At the r²SCAN level, ordered PbS0.5Se0.5 in R-3m, rhombohedral shows a Voigt–Reuss–Hill shear modulus of 30.68 GPa, a Hill-averaged Young's modulus of 77.53 GPa, a ΔE (vs. C2/m phase) of -2.23 meV atom⁻¹, a Poisson's ratio from the Hill-averaged bulk and shear moduli of 0.264 and a longitudinal sound speed in the polycrystalline material of 3.505 km s⁻¹.

At the GGA-PBEsol level, Cd6S2Se3Te in P3m1, trigonal shows a Voigt–Reuss–Hill shear modulus of 14.38 GPa, a Hill-averaged Young's modulus of 39.48 GPa, an elastic tensor component C11 of 71.91 GPa, an elastic tensor component C12 of 45.68 GPa, an elastic tensor component C13 of 37.51 GPa and an elastic tensor component C33 of 82.46 GPa.